Calculated properties

With r2SCAN+U, we obtain for Li3Mn4O8 (C2/m) a volume change upon lithium uptake relative to the lithium-free structure of 9.4 %, an average open-circuit voltage (OCV) for full lithium removal of 3.37 V, an average binding energy of the Li atoms of 3.37 eV atom⁻¹, an E_hull of the fully Li-depleted phase (that phase excluded from the hull) of 52 meV atom⁻¹ and an energy above the convex hull with all lithium removed of 52 meV atom⁻¹.
Calculations on CrLiO6Si2 pyroxene (C2/c) with r2SCAN+U yield a volume change upon lithium uptake relative to the lithium-free structure of 3.0 %, an average open-circuit voltage (OCV) for full lithium removal of 4.58 V, an average binding energy of the Li atoms of 4.58 eV atom⁻¹, an E_hull of the fully Li-depleted phase (that phase excluded from the hull) of 115 meV atom⁻¹ and an energy above the convex hull with all lithium removed of 115 meV atom⁻¹.